DFT results

Task: estimate the HSE06 hybrid DFT result for the (1 1 0) face of tungsten oxide (WO₂) (space group Fm-3m, cubic) (slab thickness = 8.6 Å).
Answer: calculated band gap 0.00 eV